Computed values

compound	space group	functional	remark	energy of mixing ΔE_mix (reference states: PbO₂ and HfO₂, both in space group P42/mnm) [meV/atom]
Hf3PbO8	Immm	PBEsol0	doubtful: the cell and its end members may not have kept one structure	19.34